Simulation summary

Si: the Si(001) surface with 1 As, 1 Si and 2 H added, structure ce8c2a / r2SCAN meta-GGA / E − E_initial: -0.76 eV
HfO2: monoclinic HfO2 with 2 N added and 1 O removed, in charge state −2, structure f29f93 / PBEsol / E − E_initial: -0.43 eV